Simulation summary

LaTi2O6 (space group #121) by r²SCAN => cell parameter a 5.444 Å, unit-cell edge length c 7.760 Å, crystallographic density D_x 4.774 g/cm³, mean nearest-neighbour distance 2.005 Å, mean Ti–neighbor distance (6 nearest neighbors) 1.939 Å
Sc4Rh2CuZn (space group R-3m) by r²SCAN => cell parameter a 4.592 Å, unit-cell edge length c 22.50 Å
CrTiZrN3 (space group #107), B-for-N substitution (BN) (next to 4 Cr, 1 Ti and 1 Zr), 1 in 15 by GGA-PBEsol => cell parameter a 3.073 Å, unit-cell edge length c 12.88 Å, mean dopant-site bond length (CN = 6) 2.126 Å, atomic volume change ΔΩ/Ω_0 0.620 %
Sr2Pt4NiGe3 (space group P-4m2) by r²SCAN => cell parameter a 4.361 Å, unit-cell edge length c 10.07 Å
Si6C5Ge (space group #6), P-for-C substitution (PC) (site 5 of 5), 10% P by r²SCAN => cell parameter a 5.733 Å, unit-cell parameter b 3.228 Å, unit-cell edge length c 8.000 Å, mean dopant-site bond length (CN = 4) 2.218 Å, atomic volume change ΔΩ/Ω_0 5.107 %
Hf4VC5 (space group #166) by r²SCAN => cell parameter a 3.223 Å, unit-cell edge length c 39.21 Å
Y2RuNiGa4 (space group #38), La-for-Y substitution (LaY) (next to 10 Ga and 3 Ni), 1 in 8 by r²SCAN => cell parameter a 6.905 Å, unit-cell parameter b 4.106 Å, unit-cell edge length c 10.18 Å, mean dopant-site bond length (CN = 13) 3.162 Å, atomic volume change ΔΩ/Ω_0 1.593 %
Ga3AlBAs5 (space group #8), Si-for-Ga substitution (SiGa) (site 2 of 3), 1 in 15 by r²SCAN => cell parameter a 12.83 Å, unit-cell parameter b 3.905 Å, unit-cell edge length c 9.496 Å, mean dopant-site bond length (CN = 4) 2.380 Å, atomic volume change ΔΩ/Ω_0 -0.004 %
ordered Sn0.5Ge0.5 (space group #166), Si-for-Sn substitution (SiSn) (next to 4 Ge), 1 in 16 by r²SCAN => cell parameter a 4.307 Å, unit-cell edge length c 42.48 Å, mean dopant-site bond length (CN = 4) 2.479 Å, atomic volume change ΔΩ/Ω_0 -1.868 %
PtN2 (space group #205), Sn-for-Pt substitution (SnPt), 1 in 8 by r²SCAN => cell parameter a 4.856 Å, mean dopant-site bond length (CN = 6) 2.157 Å, atomic volume change ΔΩ/Ω_0 2.258 %
Mn5FeCo6 (space group #65) by r²SCAN => cell parameter a 4.019 Å, unit-cell parameter b 12.05 Å, unit-cell edge length c 5.678 Å
Zr4C2O (space group #2), N-for-C substitution (NC), 1 in 10 by r²SCAN => cell parameter a 3.269 Å, unit-cell parameter b 5.683 Å, unit-cell edge length c 6.345 Å, mean dopant-site bond length (CN = 6) 2.283 Å, atomic volume change ΔΩ/Ω_0 -0.582 %
3R-MoS2 (space group #160), As-for-S substitution (AsS) (site 1 of 2), 3.12% As by r2SCAN+D3(BJ) => cell parameter a 3.182 Å, unit-cell edge length c 18.25 Å, mean dopant-site bond length (CN = 3) 2.526 Å, atomic volume change ΔΩ/Ω_0 -0.355 %
BaCd2 (space group #74) by r²SCAN => cell parameter a 5.279 Å, unit-cell parameter b 8.486 Å, unit-cell edge length c 8.528 Å
Ta2CoSi2 (space group C2/m), Ni substituting for Co, 1 in 6 by r²SCAN => cell parameter a 9.574 Å, unit-cell parameter b 3.667 Å, unit-cell edge length c 9.031 Å, mean dopant-site bond length (CN = 4) 2.233 Å, atomic volume change ΔΩ/Ω_0 0.140 %
Mg3ZrCu4 (space group #166) by r²SCAN => cell parameter a 4.453 Å, unit-cell edge length c 22.00 Å, crystallographic density D_x 5.514 g/cm³, mean nearest-neighbour distance 2.717 Å, shortest nearest-neighbor distance 2.703 Å
In3Al2P3Sb2 (space group #8), Si-for-P substitution (SiP) (site 3 of 3), 1 in 9 by r²SCAN => cell parameter a 14.14 Å, unit-cell parameter b 4.181 Å, unit-cell edge length c 10.40 Å, mean dopant-site bond length (CN = 4) 2.498 Å, atomic volume change ΔΩ/Ω_0 0.466 %
TeI4 (space group P-1), Se substituting for Te, 1 in 6 by rVV10 => cell parameter a 7.088 Å, unit-cell parameter b 7.222 Å, unit-cell edge length c 8.434 Å, mean dopant-site bond length (CN = 6) 2.928 Å, atomic volume change ΔΩ/Ω_0 -1.355 %
Ba3Zn2Ge4 (space group #12) by r²SCAN => cell parameter a 12.51 Å, unit-cell parameter b 4.384 Å, unit-cell edge length c 9.034 Å, crystallographic density D_x 5.593 g/cm³, mean nearest-neighbour distance 2.814 Å, lattice parameter β (conventional cell) 92.93 deg
Zn3V2O8 (space group Cmce), Co substituting for V, 1 in 4 by r²SCAN => cell parameter a 6.068 Å, unit-cell parameter b 11.53 Å, unit-cell edge length c 8.186 Å, mean dopant-site bond length (CN = 4) 1.755 Å, atomic volume change ΔΩ/Ω_0 -0.543 %
FeCo7 (space group #225), Ru-for-Fe substitution (RuFe), 1 in 4 by GGA-PBEsol => cell parameter a 6.971 Å, mean dopant-site bond length (CN = 12) 2.487 Å, atomic volume change ΔΩ/Ω_0 0.504 %
LiIO3 (space group P3), Co substituting for Li, 1 in 6 by r²SCAN => cell parameter a 5.455 Å, unit-cell edge length c 5.155 Å, mean dopant-site bond length (CN = 6) 2.128 Å, atomic volume change ΔΩ/Ω_0 0.959 %
NiAl7 (space group #225) by r²SCAN => cell parameter a 7.799 Å
Ti2In5 (space group #127), Sn-for-Ti substitution (SnTi), 1 in 8 by r²SCAN => cell parameter a 10.15 Å, unit-cell edge length c 2.993 Å, mean dopant-site bond length (CN = 12) 3.128 Å, atomic volume change ΔΩ/Ω_0 2.463 %
Sr3HfGe2O9 (space group #164) by r²SCAN => cell parameter a 5.513 Å, unit-cell edge length c 6.781 Å
Zn2SnSi2O8 (space group C2/m) by r²SCAN => cell parameter a 12.65 Å, unit-cell parameter b 2.998 Å, unit-cell edge length c 9.731 Å
CdSiP2 (space group #122), Pb-for-Cd substitution (PbCd), 1 in 10 by HSE => cell parameter a 5.755 Å, unit-cell edge length c 10.42 Å, mean dopant-site bond length (CN = 4) 2.798 Å, atomic volume change ΔΩ/Ω_0 1.536 %
YRh2Sn (space group #123) by r²SCAN => cell parameter a 4.471 Å, unit-cell edge length c 3.621 Å
Ti3Cr2C2N3 (space group #166) by r²SCAN => cell parameter a 3.015 Å, unit-cell edge length c 36.03 Å
ScInTe3 (space group Cc), Y substituting for Sc, 1 in 6 by r2SCAN+rVV10 => cell parameter a 4.304 Å, unit-cell parameter b 21.94 Å, unit-cell edge length c 7.097 Å, mean dopant-site bond length (CN = 6) 3.069 Å, atomic volume change ΔΩ/Ω_0 1.501 %
TiRu2Pt2Al3 (space group #99), Ni-for-Ru substitution (NiRu) (next to 4 Al, 1 Pt, 5 Ru and 4 Ti), 1 in 8 by r²SCAN => cell parameter a 3.098 Å, unit-cell edge length c 11.71 Å, mean dopant-site bond length (CN = 14) 2.801 Å, atomic volume change ΔΩ/Ω_0 -0.387 %
Nb3VTe8, Sb-for-Te substitution (Sb_Te) (next to 2 Nb and 1 V) in a sheet, 12.5% Sb by r²SCAN (remark: not the ground state) => cell parameter a 7.368 Å, geometric thickness (center to center of the outermost atoms) 3.691 Å, mean dopant-site bond length (CN = 3) 2.810 Å, relative change in area per atom -1.552 %